DFT results

We ran r2SCAN+rVV10 on Ca12Bi8Sc11NbS16 (space group P-3m1) and found that its energy of formation is -1.78 eV per atom.

We ran r2SCAN on Al2O6SrTh (space group P4/mmm, #123) and found that its energy of formation is -3.55 eV per atom.

When Nb9Pd9Rh26 (space group Cm, #8) is calculated with PBEsol, the energy of formation is -0.44 eV per atom.

We ran r2SCAN on NaCu3Ti4O12 (space group P-1) and found that its energy of formation is -2.32 eV per atom.

When PbBi14TcAs8S12 (space group Cm) is calculated with r2SCAN+rVV10, the energy of formation is -0.20 eV per atom.

When C4MoW3 (space group P-6m2, #187) is calculated with PBEsol, the energy of formation is -0.23 eV per atom.

When CdCu12Ge5PoSe24Zn5 (space group C2, #5) is calculated with HSE06, the energy of formation is -0.45 eV per atom.

We ran r2SCAN+rVV10 on NbSe (space group I4_1md, #109) and found that its energy of formation is -0.72 eV per atom.